First-principles data

r2SCAN predicts that an O atom (bonded to 1 In, 1 Ga and 1 Zn; 2.58 Å from the defect) at an O vacancy holding one H (charge +1; as H on metal; the missing O was bonded to 2 In and 2 Zn; nearest metals Zn at 1.8 Å, Zn at 1.8 Å, In at 2.6 Å, In at 2.7 Å and Ga at 2.8 Å) in amorphous InGaZnO4 (cooled at 270 K/ps) (remark: not checked against measurements; a learned potential made the glass; without the cell's charged background, about 0.2 eV higher per unit of positive charge; with the core hole its sign may differ) has an initial-state O 1s binding energy relative to the average for oxygen in the defect-free film of 0.00 eV and an O 1s binding energy shift in the initial-state approximation, relative to the same atom without the defect of 0.17 eV.